DFT results

formula; space group; system; functional; result
SrPd4CuSb2; R-3m, No. 166; 121Sb Mössbauer spectrum; r²SCAN; Sb IS vs. InSb 1.56 mm/s
K2Y2Sb2S9; Pba2, No. 32; 121Sb Mössbauer spectrum; r²SCAN; "Sb IS vs. InSb -5.59 mm/s; e²qQ for Sb 7.19 mm/s; principal component of the electric field gradient at the antimony site -16.4 ×10²¹ V/m²; antimony electric field gradient (EFG) asymmetry parameter 0.35"
Sn3SbSe2; Pnma, No. 62; 121Sb Mössbauer spectrum; r2SCAN+rVV10; "Sb IS vs. InSb -0.83 mm/s; e²qQ for Sb -5.35 mm/s; principal component of the electric field gradient at the antimony site 12.2 ×10²¹ V/m²; antimony electric field gradient (EFG) asymmetry parameter 0.28"
Y6AuSb2; P-62m, No. 189; 121Sb Mössbauer spectrum; r2SCAN+rVV10; "Sb IS vs. InSb 1.76 mm/s; e²qQ for Sb 0.72 mm/s; principal component of the electric field gradient at the antimony site -1.65 ×10²¹ V/m²; antimony electric field gradient (EFG) asymmetry parameter 0.00"
HfFe4Sb; F-43m; 121Sb Mössbauer spectrum; r²SCAN; "Sb IS vs. InSb 2.50 mm/s; e²qQ for Sb 0.00 mm/s"
InCm2SbO7; Imma; 121Sb Mössbauer spectrum; r²SCAN; "Sb IS vs. InSb 7.88 mm/s; e²qQ for Sb -5.18 mm/s; principal component of the electric field gradient at the antimony site 11.8 ×10²¹ V/m²; antimony electric field gradient (EFG) asymmetry parameter 0.33"
Cu2Sb; P4/nmm, No. 129; 121Sb Mössbauer spectrum; r²SCAN; "Sb IS vs. InSb -0.34 mm/s; e²qQ for Sb 3.58 mm/s; principal component of the electric field gradient at the antimony site -8.17 ×10²¹ V/m²; antimony electric field gradient (EFG) asymmetry parameter 0.00"
Ti5Sb3S; P6_3/mcm, No. 193; 121Sb Mössbauer spectrum; r²SCAN; "Sb IS vs. InSb 1.67 mm/s; e²qQ for Sb -7.83 mm/s; principal component of the electric field gradient at the antimony site 17.9 ×10²¹ V/m²; antimony electric field gradient (EFG) asymmetry parameter 0.35"
Ba4GeSb4; P4_2/nmc, No. 137; 121Sb Mössbauer spectrum; r2SCAN+rVV10; "Sb IS vs. InSb 0.54 mm/s; e²qQ for Sb -18.02 mm/s; principal component of the electric field gradient at the antimony site 41.1 ×10²¹ V/m²; antimony electric field gradient (EFG) asymmetry parameter 0.23"
Ti8In2Sb; C2/m, No. 12; 121Sb Mössbauer spectrum; r²SCAN; "Sb IS vs. InSb 2.78 mm/s; e²qQ for Sb -1.93 mm/s; principal component of the electric field gradient at the antimony site 4.40 ×10²¹ V/m²; antimony electric field gradient (EFG) asymmetry parameter 0.73"
Ca2AlSbO6; P2_1/c, No. 14; 121Sb Mössbauer spectrum; r²SCAN; "Sb IS vs. InSb 8.79 mm/s; e²qQ for Sb 0.44 mm/s; principal component of the electric field gradient at the antimony site 1.01 ×10²¹ V/m²; antimony electric field gradient (EFG) asymmetry parameter 0.99"
Ba4Sb2O9; P6_3/mmc, No. 194; 121Sb Mössbauer spectrum; r²SCAN; "Sb IS vs. InSb 7.36 mm/s; e²qQ for Sb -4.37 mm/s; principal component of the electric field gradient at the antimony site 9.96 ×10²¹ V/m²; antimony electric field gradient (EFG) asymmetry parameter 0.00"
Ba3SbO6; P2_1/c, No. 14; 121Sb Mössbauer spectrum; r²SCAN; "Sb IS vs. InSb 8.07 mm/s; e²qQ for Sb 1.48 mm/s; principal component of the electric field gradient at the antimony site -3.39 ×10²¹ V/m²; antimony electric field gradient (EFG) asymmetry parameter 0.53"
Rh3Cu2Sb; P-3m1, No. 164; 121Sb Mössbauer spectrum; r²SCAN; "Sb IS vs. InSb 3.13 mm/s; e²qQ for Sb -1.06 mm/s; principal component of the electric field gradient at the antimony site 2.42 ×10²¹ V/m²; antimony electric field gradient (EFG) asymmetry parameter 0.00"
Ba3SbO; Pm-3m, No. 221; 121Sb Mössbauer spectrum; r2SCAN+rVV10; "Sb IS vs. InSb 1.33 mm/s; e²qQ for Sb 0.00 mm/s"
Rh4Sn3Sb; Pm, No. 6; 121Sb Mössbauer spectrum; r²SCAN; "Sb IS vs. InSb 1.37 mm/s; e²qQ for Sb -3.57 mm/s; principal component of the electric field gradient at the antimony site 8.14 ×10²¹ V/m²; antimony electric field gradient (EFG) asymmetry parameter 0.90"